HSE06 predicts that Hf-site Sn complexed with Hf-site Si in monoclinic hafnium oxide (P21/c) (charge +1, spin 1/2, about C1 symmetry, nucleus: Sn with 6 O at 1.99 to 2.11 Å, part of the defect, 4.86 Å from the atom with the most spin) (remark: the isotropic part lacks core polarization) has an A(¹¹⁹Sn) principal value (smallest in magnitude) of 2.52 MHz, an intermediate-magnitude principal value of the ¹¹⁹Sn hyperfine tensor of 3.07 MHz and an A(¹¹⁹Sn) principal value (largest in magnitude) of 3.48 MHz.
HSE06 gives Sn-site Al complexed with Sn-site Al in rutile tin dioxide (P42/mnm) (charge 0, spin 1, about C1 symmetry, nucleus: Sn with 6 O at 2.05 to 2.21 Å, 2.21 Å from the atom with the most spin) (remark: the isotropic part lacks core polarization) an A(¹¹⁹Sn) principal value (smallest in magnitude) of 72.6 MHz, an intermediate-magnitude principal value of the ¹¹⁹Sn hyperfine tensor of 74.5 MHz and an A(¹¹⁹Sn) principal value (largest in magnitude) of 85.2 MHz.